First-principles data

Mo3Se2S4, sheet / PET-OMat-S (machine-learned potential) (remark: doubtful: the cell and its end members may not have kept one structure) / E_mix (reference: MoSe2 and MoS2 sheets of the same type) -3.040 meV/atom